We ran PBEsol on the (0001) surface of C40 NbSi2 (P6222) (6.6 Å film) and found that its surface energy is 2.51 J/m2.
We ran MACE-MPA-0 (machine-learned potential) on a neutral In vacancy (site 2 of 2) in ScIn2AlO6 (R3) (40-atom cell, from the pure elements) and found that its formation energy is 6.63 eV.